Calculated properties

[binary-encounter-Bethe (BEB) theory on G0W0 levels//ωB97X-D3(BJ)] gaseous Te(vinyl), name: vinyltellurium (remark: not checked against measurements): incident electron energy at maximum ionization cross section = 58 eV
[binary-encounter-Bethe (BEB) theory on G0W0 levels//ωB97X-D3(BJ)] gaseous PS, name: phosphorus monosulfide (remark: not checked against measurements): incident electron energy at maximum ionization cross section = 57 eV
[binary-encounter-Bethe (BEB) theory on G0W0 levels//ωB97X-D3(BJ)] gaseous MgH(vinyl), name: hydrido(vinyl)magnesium (remark: not checked against measurements): incident electron energy at maximum ionization cross section = 60 eV
[binary-encounter-Bethe (BEB) theory on G0W0 levels//ωB97X-D3(BJ)] gaseous AlMe2(hmds), name: (bis(trimethylsilyl)amido)dimethylaluminium (remark: not checked against measurements): incident electron energy at maximum ionization cross section = 68 eV
[binary-encounter-Bethe (BEB) theory on G0W0 levels//ωB97X-D3(BJ)] gaseous BeBr2, name: beryllium dibromide (remark: not checked against measurements): incident electron energy at maximum ionization cross section = 60 eV
[binary-encounter-Bethe (BEB) theory on G0W0 levels//ωB97X-D3(BJ)] gaseous AlMe(OtBu), name: (tert-butoxo)(methyl)aluminium (remark: not checked against measurements): incident electron energy at maximum ionization cross section = 71 eV
[binary-encounter-Bethe (BEB) theory on G0W0 levels//ωB97X-D3(BJ)] gaseous ZnEt2(OH2), name: aquadiethylzinc (remark: not checked against measurements): incident electron energy at maximum ionization cross section = 79 eV
[binary-encounter-Bethe (BEB) theory on G0W0 levels//ωB97X-D3(BJ)] gaseous MgClI, name: chloroiodomagnesium (remark: not checked against measurements): incident electron energy at maximum ionization cross section = 56 eV
[binary-encounter-Bethe (BEB) theory on G0W0 levels//ωB97X-D3(BJ)] gaseous PbBr2, name: lead dibromide (remark: not checked against measurements; too low, as an outer core shell is left out): incident electron energy at maximum ionization cross section = 54 eV
[binary-encounter-Bethe (BEB) theory on G0W0 levels//ωB97X-D3(BJ)] gaseous MgH(OMe), name: hydrido(methoxo)magnesium (remark: not checked against measurements): incident electron energy at maximum ionization cross section = 68 eV
[binary-encounter-Bethe (BEB) theory on G0W0 levels//ωB97X-D3(BJ)] gaseous InMe3(py), name: trimethyl(pyridine)indium (remark: not checked against measurements): incident electron energy at maximum ionization cross section = 72 eV
[binary-encounter-Bethe (BEB) theory on G0W0 levels//ωB97X-D3(BJ)] gaseous AsF5, name: arsenic pentafluoride (remark: not checked against measurements): incident electron energy at maximum ionization cross section = 118 eV